Computed values

r²SCAN predicts that RbCa2TaO5 [Immm] (remark: doubtful) has a hole effective mass (harmonic mean over directions) of 2.129 m0.
GGA-PBEsol gives ScInAl2N4 [I-4] (remark: doubtful) a hole effective mass (harmonic mean over directions) of 1.571 m0.
r²SCAN gives Cs2KRbAu4Se4 [Imm2] a hole effective mass (harmonic mean over directions) of 0.861 m0, a highest phonon frequency at q = 0 for the cell used in the calculation of 229.7 1/cm and a mixing energy relative to CsRbAu2Se2 and CsKAu2Se2 in the Amm2 structure of 0.281 meV per atom.
GGA-PBEsol gives Rb2TeS2F4 [C2/m] (remark: doubtful) a hole effective mass (harmonic mean over directions) of 2.410 m0.
MVS gives AgPbTeF [P4/nmm] a hole effective mass (harmonic mean over directions) of 0.696 m0.
r2SCAN+D3(BJ)-ATM gives TiAsPS6 [R3] a hole effective mass (harmonic mean over directions) of 1.328 m0 and a mixing energy relative to TiP2S6 and TiAs2S6 in the R3 structure of 4.486 meV per atom.
OFR2 gives CaSnTe2 [P4/mmm] a hole effective mass (harmonic mean over directions) of 0.041 m0.
r²SCAN gives BeZn4Se5 [I-4] a hole effective mass (harmonic mean over directions) of 0.318 m0.
r2SCAN+rVV10+SOC predicts that ZrPbPtS6 [P3m1] has a hole effective mass (harmonic mean over directions) of 1.869 m0.
GGA-PBEsol gives HgCd2ZnTe4 [I-4] a hole effective mass (harmonic mean over directions) of 0.088 m0, a modulus of rigidity (Hill average) of 16.13 GPa, a modulus of elasticity (Hill average) of 43.08 GPa, an elastic stiffness c11 of 56.92 GPa and an elastic stiffness c12 of 37.07 GPa.
GGA-PBEsol predicts that NaTlCu2Te2 [P-3m1] has a hole effective mass (harmonic mean over directions) of 0.410 m0, a modulus of rigidity (Hill average) of 18.02 GPa, a modulus of elasticity (Hill average) of 46.77 GPa, an elastic stiffness c11 of 100.4 GPa and an elastic stiffness c12 of 54.08 GPa.
r²SCAN predicts that Na2AlF5 [P4/mmm] (remark: doubtful) has a hole effective mass (harmonic mean over directions) of 3.080 m0.
GGA-PBEsol gives Zn5Ga2S8 [I-4m2] a hole effective mass (harmonic mean over directions) of 0.468 m0, a modulus of rigidity (Hill average) of 32.79 GPa, a modulus of elasticity (Hill average) of 84.01 GPa, an elastic stiffness c11 of 111.1 GPa and an elastic stiffness c12 of 26.92 GPa.
MS-PBEl gives ordered AlAs0.25Sb0.75 [Amm2] a hole effective mass (harmonic mean over directions) of 0.220 m0.
rVV10 predicts that Pt3S5O [R3] has a hole effective mass (harmonic mean over directions) of 0.704 m0, a modulus of rigidity (Hill average) of 35.70 GPa, a modulus of elasticity (Hill average) of 88.04 GPa, a highest phonon frequency at q = 0 for the cell used in the calculation of 388.9 1/cm, a mixing energy relative to PtO2 and PtS2 in the P-3m1 structure of 27.77 meV per atom and a Poisson's ratio (Voigt–Reuss–Hill average) of 0.233.
AM05 predicts that SnSi3O8 [P-4] (remark: doubtful) has a hole effective mass (harmonic mean over directions) of 4.694 m0.
DFT-LDA gives SrPbCl4 [R-3m] (superlattice period 1 + 1) (remark: doubtful) a hole effective mass (harmonic mean over directions) of 1.017 m0.
rev-vdW-DF2 gives W2Mo2Te7Se [Pm] a hole effective mass (harmonic mean over directions) of 1.358 m0 and a mixing energy relative to WMoSe4 and WMoTe4 in the P-6m2 structure of 15.84 meV per atom.
r²SCAN predicts that SrPb2Se3 [P-3m1] has a hole effective mass (harmonic mean over directions) of 0.281 m0.
PBEsol+D3 predicts that ordered Ba0.2Sr0.8Te [C2/m] has a hole effective mass (harmonic mean over directions) of 0.317 m0.
HLE17 gives Mg3Te2Se [Immm] a hole effective mass (harmonic mean over directions) of 0.588 m0.
r²SCAN predicts that Mg2Zn3S4Te [R3m] has a hole effective mass (harmonic mean over directions) of 0.425 m0.
r²SCAN gives CsRbLi2S2 [P4mm] a hole effective mass (harmonic mean over directions) of 1.179 m0.
GGA-PBEsol gives AgBSe2 [I-42d] (remark: doubtful) a hole effective mass (harmonic mean over directions) of 0.327 m0.